Computed values

DFT-LDA run on tetragonal Sn2Co2CuAg3 (#115) finished: near-Fermi-level density of states (DOS, window half-width ≈ 0.2 eV) = 0.742 states/eV per atom, spin polarization ratio near the Fermi energy = -4.37 %, maximum spin magnetic moment on a single atom = 0.211 Bohr magnetons